Simulation summary

1. radium difluoride in No. 225: r2SCAN shifted to the HSE06 gap refractive index at long wavelengths 1.52, electronic permittivity 2.32, refractive index at 589 nm 1.53, Abbe number 91, onset of direct absorption at 1 per μm 8.09 eV, calculated onset above band gap 0.19 eV
2. Li$_3$MnP$_2$O$_8$ in No. 15: HSE sizes of the largest moments within atomic spheres (Mn) 3.27 μB
3. Al$_9$Ga$_2$Zn in No. 123: r²SCAN bulk modulus 85 GPa
4. C$_{18}$H$_{16}$CdN$_{14}$O$_2$ in No. 2: r2SCAN+rVV10 energy above hull 229 meV/atom, cohesive energy 4.96 eV/atom, density 1.96 g/cm³